{"formula": "antifluorite Li2S", "sg": "Fm-3m", "case": "+2% biaxial strain in the (001) plane, other dimensions held", "xc": "HSE06@PBE", "calculated minimum direct energy gap [eV]": 5.143}
{"formula": "tetragonal lead titanate", "case": "pressurized to 10 GPa", "xc": "WC", "calculated minimum direct energy gap [eV]": 1.613}